Calculated properties

formula	symmetry	functional	result
Co3YLa7	P3m1	r2SCAN	distance between the nearest lanthanum and cobalt atoms 2.70 Å; distance between the nearest yttrium and cobalt atoms 2.71 Å
Li2HgSnSe4	I-42m	r²SCAN+rVV10	distance between the nearest lithium and selenium atoms 2.51 Å; distance between the nearest tin and selenium atoms 2.54 Å; distance between the nearest mercury and selenium atoms 2.68 Å
AgPt2Sr4	R-3m	r2SCAN	distance between the nearest strontium and platinum atoms 3.18 Å; distance between the nearest strontium and silver atoms 3.24 Å
Sr3Zn2Al2	Pbcm	r2SCAN	distance between the nearest zinc and aluminum atoms 2.69 Å; distance between the nearest strontium and aluminum atoms 3.23 Å; distance between the nearest strontium and zinc atoms 3.28 Å
InIrCoHf	F-43m	r2SCAN	distance between the nearest cobalt and indium atoms 2.77 Å; distance between the nearest hafnium and cobalt atoms 2.77 Å; distance between the nearest hafnium and iridium atoms 2.77 Å
Ir4MgLa	F-43m	r2SCAN	dNN(Ir–Ir) 2.66 Å; distance between the nearest lanthanum and iridium atoms 3.13 Å; distance between the nearest magnesium and iridium atoms 3.13 Å
SnCo2La2Si	P4mm	r2SCAN	distance between the nearest cobalt and silicon atoms 2.43 Å; distance between the nearest cobalt and tin atoms 2.65 Å; distance between the nearest lanthanum and cobalt atoms 2.93 Å
PuPbLi2Br8	P-1	r²SCAN+rVV10	distance between the nearest lithium and bromine atoms 2.49 Å; distance between the nearest plutonium and bromine atoms 2.72 Å; distance between the nearest lead and bromine atoms 2.97 Å
RuLiNaCl6	P-31c	r2SCAN	distance between the nearest ruthenium and chlorine atoms 2.34 Å; distance between the nearest lithium and chlorine atoms 2.53 Å; distance between the nearest sodium and chlorine atoms 2.81 Å
IrNiTe6	R-3	r2SCAN	distance between the nearest nickel and tellurium atoms 2.60 Å; distance between the nearest iridium and tellurium atoms 2.65 Å
In3CeBr6	P21/c	r²SCAN+U	distance between the nearest cerium and bromine atoms 2.92 Å; distance between the nearest indium and bromine atoms 3.16 Å
NaMnC3N3	R-3	r2SCAN	distance between the nearest carbon and nitrogen atoms 1.17 Å; distance between the nearest manganese and carbon atoms 1.93 Å; distance between the nearest manganese and nitrogen atoms 2.20 Å; distance between the nearest sodium and nitrogen atoms 2.45 Å
Al4La3Si6	P-3m1	r2SCAN	dNN(Si–Si) 2.42 Å; distance between the nearest aluminum and silicon atoms 2.51 Å; distance between the nearest lanthanum and silicon atoms 3.10 Å
Sn3FeZr5	P63/mcm	r2SCAN	distance between the nearest zirconium and iron atoms 2.68 Å; dNN(Zr–Zr) 2.93 Å; distance between the nearest zirconium and tin atoms 2.96 Å
UCsH2Cl8	P-1	r²SCAN+rVV10	distance between the nearest hydrogen and chlorine atoms 1.30 Å; distance between the nearest uranium and chlorine atoms 2.51 Å; distance between the nearest cesium and chlorine atoms 3.63 Å
KAlP2O7	P21/c	r2SCAN	distance between the nearest phosphorus and oxygen atoms 1.49 Å; distance between the nearest aluminum and oxygen atoms 1.85 Å; distance between the nearest potassium and oxygen atoms 2.75 Å
LaLi2AtO6	R-3	r2SCAN	distance between the nearest lithium and oxygen atoms 1.97 Å; distance between the nearest astatine and oxygen atoms 1.99 Å; distance between the nearest lanthanum and oxygen atoms 2.43 Å
PuNpTl2S4	P2/m	r²SCAN+rVV10	distance between the nearest neptunium and sulfur atoms 2.80 Å; distance between the nearest plutonium and sulfur atoms 2.80 Å; distance between the nearest thallium and sulfur atoms 3.23 Å
RaCo2P2O8	R-3	r²SCAN+U	distance between the nearest phosphorus and oxygen atoms 1.52 Å; distance between the nearest cobalt and oxygen atoms 2.08 Å; distance between the nearest radium and oxygen atoms 2.91 Å
Ca2HoTaO6	P21/c	r2SCAN	distance between the nearest tantalum and oxygen atoms 1.98 Å; distance between the nearest holmium and oxygen atoms 2.22 Å; distance between the nearest calcium and oxygen atoms 2.32 Å
BaAg2Au	R-3m	r2SCAN	distance between the nearest silver and gold atoms 2.80 Å; distance between the nearest barium and silver atoms 3.28 Å
Al4NbZr	F-43m	r2SCAN	dNN(Al–Al) 2.60 Å; distance between the nearest niobium and aluminum atoms 3.05 Å; distance between the nearest zirconium and aluminum atoms 3.05 Å
AuAgPt2Mg4	R-3m	r2SCAN	distance between the nearest magnesium and gold atoms 2.76 Å; distance between the nearest magnesium and platinum atoms 2.76 Å; distance between the nearest magnesium and silver atoms 2.78 Å
Ti8MgO16	P1	r²SCAN+U	distance between the nearest titanium and oxygen atoms 1.84 Å; distance between the nearest magnesium and oxygen atoms 1.92 Å